DFT results

Calculations on Mg2Cd2SeTe3 (space group Fmm2, #42) with DFT-PBEsol yield a polycrystalline transverse sound velocity of 1.664 km/s and a Debye temperature from elastic constants of 175.5 K.
Calculations on SnSiGe2 (space group P3m1, #156) (+1% biaxial strain in the (0001) plane) with PET-OMAD-S (machine-learned potential) (remark: without LO-TO splitting) yield a highest-frequency Γ mode without LO–TO splitting of 341 cm^-1.
Calculations on CdCoO3 (space group P4/mmm, #123) (at 8 GPa) with DFT-PBEsol yield a calculated E_gap of 0.00 eV.
Calculations on BeZnSeTe (space group P3m1, #156) (+3% biaxial strain in the (0001) plane) with GLLB-SC yield a calculated E_gap of 2.48 eV.